Simulation summary

the gas-phase dissociative electron attachment e⁻ + n-C6H14 → CH3CH2CHCH2CH2CH3 + H⁻, parent molecule: hexane by B2GP-PLYP-D3(BJ)//ωB97X-D3(BJ) (remark: not checked against measurements) -> thermochemical threshold energy at 0 K 3.59 eV
the gas-phase ion-pair formation e⁻ + Al(NMe2) → Al⁺ + NMe2⁻ + e⁻ by PBE0-D3(BJ)//ωB97X-D3(BJ) (remark: not checked against measurements) -> thermochemical threshold energy at 0 K 9.29 eV
electron-attachment-induced cleavage of vapor-phase GeH₂(AsH₃) into neutral GeH(AsH₃) and the atomic hydrogen anion by PBE0-D3(BJ)//ωB97X-D3(BJ) (remark: not checked against measurements) -> thermochemical threshold energy at 0 K 2.24 eV
the gas-phase dissociative electron attachment e⁻ + SiHFCl2 → SiFCl2 + H⁻ by ωB97M-V//ωB97X-D3(BJ) (remark: not checked against measurements) -> thermochemical threshold energy at 0 K 3.27 eV